First-principles data

At the PBEsol level, ScLaCa₂ (P4mm) (remark: doubtful) shows an average band velocity magnitude at E_F of 1.554 10⁵ m/s.
According to r2SCAN, AuSn2In (I4/mmm) (on the lattice of AuAg2In) (remark: doubtful) has an average band velocity magnitude at E_F of 14.87 10⁵ m/s.